DFT results

formula & symmetry & case & functional & computed direct gap Eg,dir [eV] \\
\hline
cesium lead thallium bromide (CsPbTlBr6) & No. 149 & (11-20)-oriented surface, 11.3 Å film & HSEsol+SOC & 2.408 \\
barium zirconium phosphide (BaZrP2) & No. 166 & (11-20)-oriented surface, 7.8 Å film & PBEsol & 0.234 \\